Simulation summary

We ran r²SCAN shifted to the HSE06 gap on HTeY in No. 187 and found that its long-wavelength refractive index is 3.00, its ε<sub>∞</sub> is 8.99, its refractive index at 589 nm is 3.40, its long-wavelength birefringence is 0.156, its optical birefringence at 589 nm is 0.140 and its threshold energy for direct absorption of 1 per micrometer is 2.26 eV.
We ran r2SCAN on GeIr<sub>2</sub>Sb in No. 26 and found that its N(E<sub>F</sub>) with SOC is 0.16 per eV per atom.